Simulation summary

1. a-InZnO (In:Zn = 1:5), Zn atom (bonded to 4 O; 3.75 Å from the defect) at interstitial H (charge +1; as a hydroxyl; nearest metals Zn at 2.4 Å, Zn at 2.4 Å, Zn at 2.6 Å, Zn at 2.6 Å and In at 2.7 Å): LAK on r2SCAN geometries (remark: such values missed their lab check; a learned potential made the glass) quadrupole coupling C_Q of ⁶⁷Zn 10.1 MHz
2. the reaction CH3CH2OH* → CH2CH2OH* + H* on Rh(111) precovered with 1.9 (Cp) per nm², 1.57 nm² cell: optB88-vdW//rev-vdW-DF2 (remark: the same calculation in rev-vdW-DF2 missed its lab check on clean surfaces' barriers) activation barrier from the adsorbed reactant 0.82 eV, reverse activation barrier from the separately adsorbed products 0.73 eV
3. added W atom in a-Ta₃₉Al₁₄N₄₇, optimized from starting points in the largest free-volume pockets, avg. over sites: PBEsol on r2SCAN geometries (remark: not checked against measurements; a learned potential made the glass) solution energy (against bulk W) 2.07 eV
4. monolayer MoS₂ with 11.5 O per nm² added, recoil ejection of SO2 from the surface, SO₂ launched as a whole along the outward normal, its S having 2 bonds to surface O and lying 3.55 Å below the outermost atom, 1.40 nm² surface cell, T = 0 K: DFT-r2SCAN (remark: on a coarse k-mesh that may miss the band edges) calculated band gap of the slab (before the kick) 0.12 eV
5. Pca2_1 Hf₀.₅Zr₀.₅O₂(001) ferroelectric capacitor with RuAl(110) top and bottom electrodes in short circuit, 8 cation planes thick, ordered alloy, CsCl-type RuAl strained to fit the film, abrupt single-domain model, polarization counted from cubic fluorite, with 1 O added for each outermost cation at its top interface, polarized toward the top interface: RPBE on r2SCAN+rVV10 geometries (remark: not checked against measurements) shift of the top interface's electron barrier from the stoichiometric interface's -0.13 eV
6. amorphous Ga₂O₃ (a-Ga₂O₃), Ga atom (bonded to 4 O at 1.82 to 1.89 Å) (the 2nd highest in coupling of 4 such), melt-quench model no. 8, without defects: DFT-r2SCAN (remark: such values missed their lab check; a learned potential made the glass; the sign means little, as η is near 1) quadrupole coupling C_Q of ⁷¹Ga 18.1 MHz, field-gradient asymmetry η 0.99
7. gas-phase ligand exchange BBr3 + Al(N(CH3)2)3 → BBr2N(CH3)2 + Al(N(CH3)2)2Br: ωB97X-D3(BJ) B-N distance (new bond in the first product) 1.39 Å, B-N Mayer bond order (new bond in the first product) 1.54, Hirshfeld charge on the B in the first product 0.12 e, Al-Br distance (new bond in the second product) 2.26 Å, Al-Br Mayer bond order (new bond in the second product) 1.12, Hirshfeld charge on the Al in the second product 0.54 e
8. Pt at the Σ5 (210)[001] symmetric tilt grain boundary in bcc Mo, one solute atom per 0.89 nm²: DFT-PBEsol (remark: only its sign in r2SCAN was checked against measurements; the fracture surfaces are metastable) Rice-Wang change in the work of separation per solute atom (negative if embrittling) (solute at its most stable site on either fracture surface) -0.65 eV
9. amorphous SiCN:H with a hydrogen content of 21 at.% (simulation cell Si₄₆N₃₂C₂₆H₂₈), reaction Si-H + HBr → Si-Br + H2 of one molecule with one Si-H bond, r(Si–H) = 1.49 Å, one bond selected for low ETS, attacked Si CN = 1 (H) + 3 (C), leaving H CN = 1 (Si): r2SCAN+rVV10 (remark: this method missed its lab check on reaction energies; the glass is a bond-switching model; this glass's gap and easiest reactions may be those of defects) free energy of reaction (each gas at 1 bar, with the by-product removed to the gas, 25 °C) -0.97 eV, free energy of reaction (each gas at 1 bar, with the by-product removed to the gas, 400 °C) -0.88 eV, free energy of reaction (each gas at 1 bar, with the by-product removed to the gas, 900 °C) -0.79 eV
10. polar orthorhombic (Pca21) HfO₂ with Gd on 6.25% of the cation sites and compensating vacancies on 1.56% of the O sites, in-plane cell vectors of the polar phase's (111) plane scaled by -1% biaxial strain, own orientation of lowest energy, one special quasi-random Hf₃₀Gd₂O₆₃ cell: HSE06 on r2SCAN+rVV10 geometries (remark: not checked against measurements; 4f levels left out) highest filled level relative to the polar Pca21 film's (aligned at the anions) 0.00 eV, lowest empty level relative to the polar Pca21 film's (aligned at the anions) 0.00 eV
11. C₂H₅ adsorbate on Al/Cu-terminated η2-CuAl(001) slab (axes b < c < a): r2SCAN+rVV10//rev-vdW-DF2 (remark: the same calculation in rev-vdW-DF2 missed its lab check) formation energy (against CH4(g) and H2(g)) 0.77 eV
12. clean (0001) surface of cobalt, Cl atom (in ClGa; bonded to Ga) of reacted GaCl3 (split into ClGa (on Co) and 2 × Cl (on Co)), surface coverage 1.19 nm⁻²: r2SCAN ΔSCF on r2SCAN+rVV10 geometries (remark: its lab check passed, but had no case like this; other products may be lower; a charge-transfer final state, so the main line may lie higher) core-level Cl 2p3/2 binding energy (from the Fermi level, calibrated to one measured line) 198.47 eV
13. ferroelectric Pca2_1 Hf₀.₅Zr₀.₅O₂(001) film sandwiched between O-terminated IrO₂(100) electrodes under short-circuit conditions, 8 cation planes thick, ordered alloy, rutile IrO2 strained to fit the film, abrupt single-domain model, polarization counted from cubic fluorite, with 1 O added for each outermost cation at its top interface, polarized away from the top interface: r2SCAN+rVV10 (remark: not checked against measurements; the film became distorted at an interface) out-of-plane electric field in the film (negative if it opposes the polarization) -11.4 MV/cm
14. molybdenum hemicarbide (Pbcn, #60), Pd_Mo defect, Δμi ≤ 0 and vacancy E_f ≥ 0 as the only bounds on the rich limits, no limits from other compounds: RPBE on r2SCAN geometries (remark: not checked against measurements) solution energy (Mo-rich, Pd from bulk Pd) 1.51 eV, solution energy (C-rich, Pd from bulk Pd) 1.24 eV
15. monoclinic zirconium oxide (P2₁/c, #14), Mg_Zr–C_O pair, charge state +1, total spin 1/2, O site with CN = 3 (avg. O–Zr 2.09 Å), point group ≈ C1: PBEsol on HSE06 geometries (remark: this charge is never the stable one) net spin on all the C atoms 0.49 electrons, net spin on all the Mg atoms 0.07 electrons, net spin on all the O atoms 0.28 electrons, net spin on all the Zr atoms 0.16 electrons
16. clean AlN(101̄0) surface, ordered monolayer of the carboxylic acid C7H5F9O2 (R-COOH → RCOO* + H*, R = 1H,1H,2H,2H-perfluorohexyl, H* on a surface anion), packing density 2.59 molecules/nm², 2 per supercell: rev-vdW-DF2 (remark: this kind of calculation missed its lab check; such tilts were far too large) mean tilt of the tails from the surface normal 62.5 degrees
17. non-crystalline ZrSiO₄, reaction Si-O + NH3 → Si-NH2 + H-O of one molecule with one Si-O bond, at one 1.67 Å bond of the attacked SiO4 unit, selected for low transition-state energy, the leaving O bound to 1 Si and 2 Zr at 98° and 105° from the bond: PBE0-D3(BJ) on r2SCAN+rVV10 geometries (remark: a learned potential made the glass) calculated gap of the cell at Γ (before the molecule comes) 6.26 eV, calculated gap of the cell at Γ (with the molecule beside it, before it reacts) 6.12 eV, calculated gap of the cell at Γ (in the product) 6.28 eV
18. 3C-carborundum (F4̄3m, #216), V_C–P_Si pair, 3C polytype, charge 0, spin 1/2, about Cs symmetry, nucleus: C with 4 Si at 1.88 to 1.89 Å, 1.89 Å from the atom with the most spin, mean of 2 alike: DFT-HSE06 isotropic ¹³C hyperfine coupling a 8.96 MHz, axial ¹³C hyperfine coupling b (A∥ = a + 2b) 3.08 MHz, net spin on the atom (in its Voronoi cell) 0.031 electrons, net s spin on the atom (in its PAW sphere) 0.002 electrons, net p spin on the atom (in its PAW sphere) 0.012 electrons
19. the gas-phase protolysis Al(CH3)(OH)Cl + H2O → Al(OH)2Cl + CH4: ωB97X-D3(BJ) activation entropy at 298 K and 1 bar (from separated reactants, singlet path) -151.4 J/(mol K), zero-point contribution to the activation enthalpy (from separated reactants, singlet path) -0.7 kJ/mol
20. zinc blende indium(III) phosphide, Ni_In defect, charge state -1, 2 unpaired electrons, free-carrier scattering neglected, defect concentration 1 × 10²⁰ cm⁻³: PBEsol (partly with r2SCAN force constants) + T-matrix and Boltzmann transport (remark: the same calculation in r2SCAN missed its lab check on dopants that give free carriers; the defect's scattering is probably a little low; leaves out scattering by the defect's spin or reorientation; from a small supercell, whose images affect the defect strongly; sensitive to a small gap between the defect's levels) mean phonon-defect scattering rate (0.5 THz) 1.9 ns⁻¹, mean phonon-defect scattering rate (1 THz) 140 ns⁻¹, mean phonon-defect scattering rate (1.5 THz) 59 ns⁻¹, mean phonon-defect scattering rate (2 THz) 69 ns⁻¹, mean phonon-defect scattering rate (3 THz) 76 ns⁻¹
21. amorphous In-Zn oxide (In:Zn = 1:1), In atom (bonded to 4 O at 2.03 to 2.13 Å), defect-free, quenched sample 6: DFT-r2SCAN (remark: such values missed their lab check, which had only other elements; a learned potential made the glass) quadrupole coupling C_Q of ¹¹⁵In -319 MHz, field-gradient asymmetry η 0.56
22. VSi2 (P6222), free-standing 1.07 nm thick (10-11) film, 23 atomic layers, both faces Si-terminated and cut 0.60 Å above the next Si layer, 300 K, current along [1-210]: PBEsol on rescaled r2SCAN geometries (remark: not checked against measurements; functionals differ widely on its moments) ballistic conductance per width (Fermi level shifted by -0.2 eV) 4.32 G₀/nm, ballistic conductance per width (Fermi level shifted by -0.1 eV) 4.02 G₀/nm, ballistic conductance per width (Fermi level shifted by +0.1 eV) 1.94 G₀/nm, ballistic conductance per width (Fermi level shifted by +0.2 eV) 2.61 G₀/nm
23. a-SiO₂ on a-InGaZnO₄ (model 2), In atom (bonded to 1 N at 2.07 Å and 4 O at 2.12 to 2.21 Å; bonded to the added N; 1.2 Å into the amorphous InGaZnO4 from the interface) at an O vacancy with 2 N in place of 2 O beside it (charge 0; 2.6 Å into the amorphous InGaZnO4 from the interface) in a stack: r2SCAN ΔSCF on HSE06 geometries (remark: atoms' shifts narrowly missed their lab check; one small model of the interface; includes a wider rearrangement of the stack; atoms move off their sites) core-level In 3d binding-energy shift (relative to the same atom without the defect) -0.34 eV
24. bilayer of GaSe-type Ga2SSe (S-Ga-Ga-Se from the bottom) on HfS2 in AbC BccB stacking, registry given bottom first, anions in caps, strained to a shared lattice constant a: rev-vdW-DF2 (remark: not checked against measurements; sensitive to the choice of valence shells) energy relative to AbC AbbA stacking 15.26 meV per unit cell, interlayer spacing between the facing atomic planes 3.119 Å
25. diamond (carbon), Mg_C defect, total magnetic moment 1 μB for q = -1 and 0 μB for q = -2: HISS (remark: such values missed their lab check) emission width at 0 K (electron capture at charge -1) 0.32 eV, emission width at 0 K (hole capture at charge -2) 0.31 eV
26. reduction half-reaction of [Sn(C₆H₅O₇)(OH)₃]²⁻ in aqueous solution, [Sn(C₆H₅O₇)(OH)₃]²⁻ + 2 H⁺ + 2 e⁻ → [Sn(C₆H₄O₇)(H₂O)]²⁻ + 2 H₂O, ligand, in any protonation state: citrate: ωB97M-V/SMD//B3LYP-D4 with no outer waters (remark: this method missed its lab check; the method's mean absolute error on like measurements is 0.49 V) standard reduction potential vs SHE 0.14 V
27. cubic yttrium(III) oxide (Ia3̄, #206), Zr_Y–F_O pair, charge 0, on the Y site with 6 O at 2.25 to 2.33 Å, atom: O with 1 Zr at 2.07 Å and 3 Y at 2.28 to 2.35 Å, 2.1 Å from the defect: DFT-r2SCAN Bader charge of O (ground state) -1.45 e, change in the Bader charge of O (from the perfect crystal) 0.02 e
28. INT3 of HF₂⁻ attack on the Si-N bond of the Si₃N₄ cluster model Si(NHSiH₃)(OH)₂-NHSiH₃ in aqueous solution, 3 further explicit waters, etchant at 1 mol/L, associative path; at this point: adduct: ωB97M-V/SMD//B3LYP-D4 Si-N Wiberg bond order (bond to the leaving group) 0.39, intrinsic atomic orbital charge on the central Si 1.84 e, intrinsic atomic orbital charge on the leaving N -0.95 e, Si-F Wiberg bond order (new bond) 0.49
29. clean (111) surface of aluminum, surface Al atom (bonded to 3 Al, and to 5 C and Pt of the adsorbate; 2.3 Å above the adsorbate-free surface's top heavy atom) beside reacted Pt(MeCp)Me3 (split into C3H9Pt (on Al) and C6H7 (on Al)), surface coverage 0.91 nm⁻²: RPBE ΔSCF on r2SCAN+rVV10 geometries (remark: its lab check passed, but had no case like this; other products may be lower) core-level Al 2p3/2 binding energy (from the Fermi level, calibrated to one measured line) 73.55 eV, core-level Al 2p3/2 binding-energy shift (relative to the substrate's own line) 0.90 eV
30. a-GaZnO (Ga:Zn = 1:5), O atom (bonded to 4 Zn at 1.90 to 2.06 Å), melt-quench model no. 3, without defects: HSE06 on r2SCAN geometries (remark: such values missed their lab check; a learned potential made the glass) quadrupole coupling C_Q of ¹⁷O 2.27 MHz
31. gas-phase reaction Ru(cymene) + C6H5OH → RuH(OC6H5)(cymene), second reactant: a molecular model of a phenolic hydroxyl; surface modeled: an oxidised carbon mask, or a resist; cymene: p-cymene: transition-state theory with Eckart tunneling on ωB97M-V//ωB97X-D3(BJ) (ωB97X-V for some structures) (remark: not checked against measurements; another of the model's groups binds in the highest saddle, which may lie too low; needs a change of spin, so may be far slower; another path, which needs no crossing of spins, may set the rate; overstated, as the saddle lies below the reactants) log10 of the rate constant in cm³ molecule⁻¹ s⁻¹ (100 °C, singlet path, high-pressure limit) -9.9, log10 of the rate constant in cm³ molecule⁻¹ s⁻¹ (200 °C, singlet path, high-pressure limit) -11.3, log10 of the rate constant in cm³ molecule⁻¹ s⁻¹ (300 °C, singlet path, high-pressure limit) -12.3, log10 of the rate constant in cm³ molecule⁻¹ s⁻¹ (400 °C, singlet path, high-pressure limit) -13.0
32. H/Ge(111) at 1 ML coverage (one H atop each surface Ge), loss peak (mostly the Ge-H stretch of GeH bonded to three Ge) in the infrared difference spectrum (after less before, reacting groups only, field normal to the surface, 20 cm-1 line width) of the step Ge-H* + Hf(NMe2)4 → Ge-Hf(NMe2)3* + HNMe2, cell area 1.2 nm²: r2SCAN+rVV10 (remark: the product may have lower forms) harmonic wavenumber 2047 cm-1